Crystal, Case, Functional, Remark, Energy relative to AbC AbA stacking [meV per unit cell], vdW gap d_vdW (atomic plane to atomic plane) [Å], Electrostatic potential step Δφ across the slab (vacuum above minus below) [mV]
parallel bilayer of H-WTe2 on ZrS2 with its upper layer shifted 5/6 of the cell's long diagonal from AbC CaC stacking, "sites lettered from the bottom, anions in capitals, strained to a common lattice, AbC AbA is at 1/3", r²SCAN+rVV10, "not checked against measurements; rough, as the gap is nearly or fully closed", 52.28, 3.601, 461.9